Calculated properties

| crystal | symmetry | system | functional | result |
|---|---|---|---|---|
| BeTlAlSe₄ | I4̄ | - | HSE06 | computed lowest direct bandgap 1.640 eV |
| Pb₂Hg₄Se₃S₃ | P1 | +1% biaxial strain in the (001) plane | optB88-vdW | computed lowest direct bandgap 1.297 eV |
| GaAl₂P₃ | P3m1 | -3.6% biaxial strain in the (0001) plane, other dimensions held | r²SCAN | computed lowest direct bandgap 2.921 eV |
| Ca₃SiO₅ | P4̄3m | on the lattice of Ca3GeO5 | DD-RSH-CAM | computed lowest direct bandgap 6.528 eV |
| MgHgZn₂Se₄ | P3m1 | - | HSE06 | computed lowest direct bandgap 1.346 eV; harmonic average of the effective mass of holes over crystal directions 0.340 m₀ |
| Pb₃Ga₃Ge₂SbO₁₄ | P321 | - | DD-r²SCANH+SOC | computed lowest direct bandgap 4.752 eV |
| CB4Cl6O | R3m | at 4.5 GPa | DD-RSH-CAM | computed lowest direct bandgap 6.780 eV |
| AsCl₂Br | P1 | at 4 GPa | HSE06+D3 | computed lowest direct bandgap 2.662 eV |
| CsAuS3 | C2/c | - | HSEsol | computed lowest direct bandgap 3.007 eV; harmonic average of the effective mass of holes over crystal directions 1.954 m₀ |
| BiP₃ | R3 | - | HSE06 | computed lowest direct bandgap 1.163 eV |
| CrGe₂ | P6₂22 | - | PBEsol | computed lowest direct bandgap 0.250 eV |
| Ca₂OTe | P4/nmm | - | PBEsol+D3 | computed lowest direct bandgap 1.800 eV |
| K₂CaH₃F | Immm | - | DD-r²SCANH | computed lowest direct bandgap 6.506 eV |
| Cs₃KAu₂P₂ | Pm | - | vdW-DF | computed lowest direct bandgap 0.945 eV |
| Al₃NP₂ | Imm2 | - | B1WC | computed lowest direct bandgap 1.152 eV |
| CuGaC₄N₄ | P4̄3m | - | PBEsol | computed lowest direct bandgap 3.329 eV |